First-principles data

| Compound | Space group | Theory | Remark | Heat of formation [eV atom⁻¹] |
|---|---|---|---|---|
| LuTaN2 | #194 | r2SCAN | - | -1.7 |
| HfSn2S4Se2 | #164 | LDA | - | -0.8 |
| FeIr7 | #225 | PBEsol | not the ground state | 0.0 |
| MgTiCu4 | F-43m | SevenNet-l3i5 (machine-learned potential) | - | -0.1 |
| TaMoRu3Ag3 | #187 | OFR2 | - | 0.3 |
| In4P3Te | #221 | HSE06 | doubtful: it includes the strain energy of another functional's geometry | 0.0 |
| LiSc3Pd4 | #229 | LDA | - | -0.8 |
| AlBiO4 | #63 | SevenNet-l3i5 (machine-learned potential) | - | -1.5 |
| TiSnTaS6 | #156 | rVV10 | - | -1.0 |
| Ta2WMoP4 | P-6m2 | r2SCAN | - | -0.8 |
| HfZr2GeO8 | #35 | LDA | doubtful: it includes the strain energy of another functional's geometry | -3.3 |
| ordered Ba0.5Ca0.5InAlTe4 | #89 | MACE-MPA-0 (machine-learned potential) | - | -0.8 |
| AgNa2LaI6 | #146 | PBEsol | - | -1.3 |
| TiGa2Al3 | #115 | SevenNet-0 (machine-learned potential) | - | -0.3 |
| Li2SrSe2 | #164 | PBEsol | - | -1.6 |
| Bi2AsSeS | C2/m | r2SCAN | - | -0.3 |
| Ba2PI | P-3m1 | r2SCAN | - | -1.7 |
| KCdP | #187 | PBEsol | - | -0.3 |
| LiAu2Si | #225 | PET-OMat-S (machine-learned potential) | - | -0.3 |
| Ti2CrMn2Fe | #12 | rVV10 | doubtful: it includes the strain energy of another functional's geometry | -0.2 |
| Li2HgS2 | #139 | PBEsol | - | -0.8 |
| Cs2TeCl2Br4 | #139 | r2SCAN | - | -1.4 |
| InAl3N2As2 | P3m1 | HSE06 | doubtful: it includes the strain energy of another functional's geometry | -0.3 |
| Sc3GaO | Pm-3m | PBEsol | - | -1.6 |